Simulation summary

1. Fe2Co (100) surface (Fmmm), 4.2 Å thick film: LDA net magnetic moment μ 2.41 μB per atom